- rhodium silicide (RhSi) in Pnma, Re dissolved, chemical potentials bounded by the elemental phases or spontaneous vacancy formation, competing compounds not considered: r2SCAN (remark: this method missed its lab check) equilibrium activation energy of diffusion by Rh vacancies, from its most stable site (Rh-rich) 5.76 eV, equilibrium activation energy of diffusion by Rh vacancies, from its most stable site (Si-rich) 4.07 eV
- indium gallium oxide (amorphous, 2 In per 1 Ga), Ga atom (bonded to 4 O; 2.76 Å from the defect) at interstitial H (charge -1; as a hydroxyl; nearest metals Ga at 2.4 Å, In at 2.6 Å, Ga at 2.8 Å, In at 3.0 Å and In at 3.1 Å): r2SCAN (remark: not checked against measurements; a learned potential made the glass; metals trap two of the electrons, and in HSE06 such forms are almost never as stable as charge +1; without the cell's charged background, about 0.2 eV higher per unit of positive charge; with the core hole its sign may differ) initial-state Ga 1s binding-energy shift (relative to its element's mean in the defect-free film) -0.24 eV, initial-state Ga 1s binding-energy shift (relative to the same atom without the defect) -0.26 eV
- non-crystalline In–Ga–Zn oxide with [In]:[Ga]:[Zn] = 1:3:6, O atom (bonded to 2 Ga and 2 Zn; 3.38 Å from the defect) at an O vacancy (charge +2; the missing O was bonded to 2 Ga and 1 Zn; nearest metals Ga at 1.6 Å, Ga at 2.0 Å, Zn at 2.4 Å, Ga at 3.3 Å and Zn at 3.3 Å): HSE06 on r2SCAN geometries (remark: such values missed their lab check; a learned potential made the glass; includes a lasting rearrangement of the glass) quadrupole coupling C_Q of ¹⁷O 1.75 MHz
- H–Si(110) (one Si–H bond per surface Si), band of the antisymmetric C-H stretch of CH3 bonded to Si (6 modes per cell) at the reacting site after the step Si-H* + SiMe3(NMe2) → Si-SiMe3* + HNMe2, supercell cross-section 1.3 nm²: PBEsol (remark: not checked against measurements; the product may have lower forms) infrared intensity (per cell, field normal to the surface) 7.7 km/mol
- gallium antimonide (GaSb) in F-43m, Fe_Ga substitutional defect at a 30° Shockley partial with Ga core, Burgers vector 1/6⟨112⟩, line along ⟨110⟩, glide plane (111), core structure: glide set, with its core atoms paired along the line, one defect per 17.3 Å of line: dielectric-dependent r2SCAN hybrid on r2SCAN geometries (remark: the same calculation in r2SCAN missed its lab check in Si; includes the potential of a charged line, which depends on the cell; an electronic state is unsure) binding energy to the dislocation (positive if they attract, charge -1) 0.15 eV
- H-terminated Ge(100)-(2×1) (one H per dimer atom), etch step (*Ge)GeH3 + *Ge-H → *Ge + *Ge + GeH4(g) (GeH4 leaving, with a neighbour's H; once the site has reacted with 2 H2), supercell cross-section 1.28 nm²: RPBE//r2SCAN+rVV10 (remark: r2SCAN+rVV10 missed its lab check on barriers; may include the relief of strain in an etched pit) reverse barrier (from the adsorbed products) 0.67 eV
- second intermediate in the aqueous cleavage of the Si-Si bond of Si(OH)2-Si on an edge of a ten-atom cage cut from silicon and capped with H, as on a (100) face (a cluster model of silicon) by water (helped by NH3), 3 further explicit waters, etchant at 1 mol/L, associative path; at this point: with the bond broken and a new group on the center: ωB97M-V/SMD//B3LYP-D4 intrinsic atomic orbital charge on the central Si 1.54 e, intrinsic atomic orbital charge on the leaving Si -0.42 e
- the reaction Al(CH3)2Cl* → Al(CH3)Cl* + CH3* on Al/Rh-terminated RhAl(110) precovered with 11.9 F per nm², 1.01 nm² cell: harmonic transition-state theory on optB88-vdW//rev-vdW-DF2 (remark: the same calculation in rev-vdW-DF2 missed its lab check on clean surfaces' barriers; the layer has a lower arrangement that the search missed; the saddle has no imaginary mode on a rigid slab; the surface itself rearranges; the layer rearranges into a higher form than its reference, and a lower one may exist; may include a further rebuilding of the surface; any barrier to entering the layer is left out; may be too fast, as any rise to the separated fragments isn't counted) log10 of the reaction probability per collision from the gas (300 °C, if the layer doesn't block it) 0.0
- Ca/Ti co-substituted wurtzite Al0.67Sc0.33N with cation-site fractions of 8.33% Ca and 8.33% Ti, zero stress, one Al24Sc16Ti4Ca4N48 special quasirandom structure (SQS): PBEsol longitudinal sound speed along c at open circuit 7.69 km/s
- WCl5·OC4H8 → WCl5 + OC4H8 (gas phase), thf: tetrahydrofuran: r2SCAN-D4//ωB97X-D3(BJ) (remark: not checked against measurements) bond dissociation energy at 0 K 1.05 eV
- Ta2C in P-3m1, Nb migration by the interstitial mechanism: PBEsol on r2SCAN geometries (remark: not checked against measurements; a lower, disordered structure isn't counted) migration barrier (within the (001) plane) 2.88 eV, migration barrier (in all three dimensions) 3.17 eV, solution energy at the highest saddle (against bulk Nb) 10.74 eV
- AlN in P63mc, recoiling Al atom, wurtzite structure, bonded to 4 N, 192-atom cell at 0 K, kicked about 3° off [0001], 3° from pointing at a bonded neighbour, on a line that passes 0.1 Å from the N atom 1.9 Å ahead, one trajectory after a recoil of 106 eV: PBEsol on r2SCAN geometries (remark: not checked against measurements) potential energy over the perfect crystal's (at the trajectory's highest frame) 69.97 eV